1. reaction CBr₃I(g) + e⁻ → CBr₂I(g) + Br⁻(g): B2GP-PLYP-D3(BJ)//ωB97X-D3(BJ) (remark: not checked against measurements) 0 K thermochemical threshold energy -1.00 eV